Simulation summary

Within AM05, PdAl [R-3m] is found to have a calculated band gap E$_g$ of 0.0 eV.
Within rev-vdW-DF2, Al2B4N5Sb [Cm] is found to have a calculated band gap E$_g$ of 0.0 eV.